formula, case, functional, remark, result
gaseous Pb(C9H10NS2)2 (C9H10NS2 has SMILES CN(Cc1ccccc1)C(=S)[S-]), "from the crystal with space group P2/c, 2 formula units per primitive cell", rev-vdW-DF2, -, permanent electric dipole moment (μ) 3.90 D; Pb-S bond length (avg.) 2.790 angstrom
gaseous Mo(CO)5(CNMe), CNMe: methyl isocyanide, PBE0-D3(BJ), -, permanent electric dipole moment 6.18 D; ε_HOMO -6.44 eV; computed E_gap (HOMO-LUMO) 5.15 eV; zero-point vibrational energy (ZPVE) 233.9 kJ mol⁻¹; standard entropy S° at 298 K 532 J/(mol K); strongest IR band position (harmonic) 2072 1/cm
isolated Mn⁰–Ga⁰ atom pair, "lowest electronic state found, positive if the Ga end is positive", scalar-relativistic r2SCAN, -, dipole moment with the atoms 0.25 Å apart 0.99 D; dipole moment with the atoms 0.3 Å apart -1.93 D; dipole moment with the atoms 0.35 Å apart -1.89 D; dipole moment with the atoms 0.4 Å apart -2.58 D; dipole moment with the atoms 0.45 Å apart -3.17 D; dipole moment with the atoms 0.5 Å apart -3.71 D
gaseous BaH2, name: barium dihydride, ωB97M-V without VV10//ωB97X-D3(BJ), -, net dipole moment 7.20 D
gaseous Nb(SiF2I)I4, -, ωB97X-D3(BJ), -, net dipole moment 1.03 D
an isolated pair of neutral Ni and Ag atoms, "lowest electronic state found, positive if the Ag end is positive", scalar-relativistic r2SCAN, -, dipole moment with the atoms 2.2 Å apart 0.22 D
gaseous IrBr4, name: iridium tetrabromide, ωB97M-V without VV10//ωB97X-D3(BJ), a ground state's spin is unsure, net dipole moment 0.00 D
gaseous COBr2, name: carbonyl bromide, ωB97M-V without VV10//ωB97X-D3(BJ), -, net dipole moment 1.31 D
gaseous HfF3, -, PBE0-D3(BJ), -, molecular dipole 0.00 D; ε_HOMO -6.08 eV; computed ΔE_HOMO-LUMO 3.48 eV; zero-point vibrational energy (ZPVE) 14.0 kJ mol⁻¹; standard entropy S° at 298 K 318 J/(mol K)
gaseous [Cd(NEtMe)2]2, -, PBE0-D3(BJ), -, permanent electric dipole moment 0.25 D; ε_HOMO -5.13 eV; computed E_gap (HOMO-LUMO) 4.64 eV; zero-point vibrational energy (ZPVE) 1149.3 kJ mol⁻¹; standard entropy S° at 298 K 774 J/(mol K); strongest IR band position (harmonic) 2927 1/cm
an isolated pair of neutral Li and Hf atoms, "lowest electronic state found, positive if the Hf end is positive", scalar-relativistic r2SCAN, -, dipole moment with the atoms 0.4 Å apart 0.98 D; dipole moment with the atoms 0.45 Å apart 1.19 D; dipole moment with the atoms 0.5 Å apart 0.93 D; dipole moment with the atoms 0.6 Å apart 1.46 D; dipole moment with the atoms 0.7 Å apart 1.90 D; dipole moment with the atoms 0.8 Å apart 2.13 D
gaseous Ti(C5Me5)(OMe), name: methoxo(pentamethylcyclopentadienyl)titanium, ωB97M-V without VV10//ωB97X-D3(BJ), -, net dipole moment 1.06 D
gaseous GaH(OH)2, name: hydridodihydroxogallium, ωB97M-V without VV10//ωB97X-D3(BJ), -, net dipole moment 1.83 D
gaseous ZrF, name: zirconium monofluoride, ωB97M-V without VV10//ωB97X-D3(BJ), a ground state's spin is unsure, net dipole moment 1.70 D
gaseous Hf(NMe2)2(OiPr), name: bis(dimethylamido)(isopropoxo)hafnium, ωB97M-V without VV10//ωB97X-D3(BJ), -, net dipole moment 0.37 D
gaseous TiClI3, -, ωB97X-D3(BJ), -, net dipole moment 0.54 D